Simulation summary

With DFT (r2SCAN), we obtain for ZnO [P6_3mc, #186] (wurtzite structure, in shear on (10-10) along [0001], other stresses relaxed) (remark: past the first instability in r2SCAN) a min. phonon freq. (31.5% shear strain, small-supercell q-points, excl. Γ acoustic modes, imaginary if < 0) of 1.02 THz.

Calculations on GaAs [F-43m, #216] (under a constant hydrostatic tension of 2 GPa, in tension along [111], other stresses relaxed, stress and strain counted from the hydrostatic state) with DFT (r2SCAN) yield a lowest phonon frequency at 12.5% tensile strain (small-supercell wavevectors, translational modes excluded, negative if imaginary) of 2.06 THz.

Calculations on TiN [Fm-3m, #225] (under a constant hydrostatic pressure of 4 GPa, in shear on (110) along [1-10], other stresses relaxed, stress and strain counted from the hydrostatic state) with DFT (r2SCAN) (remark: past the first instability in r2SCAN) yield a min. phonon freq. (14% shear strain, small-supercell q-points, excl. Γ acoustic modes, imaginary if < 0) of -1.56 THz and a min. phonon freq. (17.5% shear strain, small-supercell q-points, excl. Γ acoustic modes, imaginary if < 0) of -6.65 THz.

Calculations on CoSi2 [Fm-3m, #225] (fluorite-type structure, in tension along [111], other stresses relaxed) with DFT (r2SCAN) (remark: the structure may change to another form before the highest stress; past the first instability in r2SCAN) yield a lowest phonon frequency at 25% tensile strain (small-supercell wavevectors, translational modes excluded, negative if imaginary) of -1.46 THz and a lowest phonon frequency at 30% tensile strain (small-supercell wavevectors, translational modes excluded, negative if imaginary) of -3.43 THz.